Computed values

compound; symmetry; case; theory; density of states within about 0.2 eV of the Fermi energy [states/eV per atom]
Ti2PtSe6; C2/m, no. 12; at p = 4.5 GPa; rVV10; 0.254